Computed values

rev-vdW-DF2//r²SCAN+rVV10 run on amorphous Si3N4 with 4.3 NH2 and 4.3 NH per nm², reaction N-H* + Mo(NtBu)2(NMe2)2 → N-Mo(NtBu)2(NMe2)* + HNMe2 (Mo(NtBu)2(NMe2)2 = bis(tert-butylimido)bis(dimethylamido)molybdenum), 2.33 nm² cell (remark: not checked against measurements; its edge-sharing tetrahedra may be unusually reactive; one patch of a glass that a learned potential made; the gaseous product is hardly bound there; the slab has a lower form) finished: ΔE_rxn (separated reactants → adsorbed products) = -0.53 eV
rev-vdW-DF2 run on surface reaction SiBr(ads) → Br(ads) + Si(ads) on Si-terminated t-WSi2(112), t = tetragonal (remark: not checked against measurements) finished: surface reaction energy ΔE, each adsorbate in its own cell = -0.56 eV
optB88-vdW//rev-vdW-DF2 run on H loss from cyclo[CH(O)CHCHCHCH]* to the surface, giving cyclo[CCHCH(O)CHCH]* + H*, on W(110) (remark: not checked against measurements) finished: surface reaction energy ΔE, each adsorbate in its own cell = -0.15 eV
rev-vdW-DF2 run on surface reaction between Al(CH3)2* and MoCl5* giving Al(CH3)2Cl* and MoCl4* on molybdenum (321) (remark: this method puts whole depositions too far uphill) finished: surface reaction energy ΔE, each adsorbate in its own cell = -0.50 eV